PBE+D3 gives Cu2AlGaS4 (No. 82) (remark: doubtful: it includes the strain energy of another functional's geometry) a ΔH_mix relative to CuGaS2 (I-42d) and CuAlS2 (I-42d) of -8.939 meV per atom.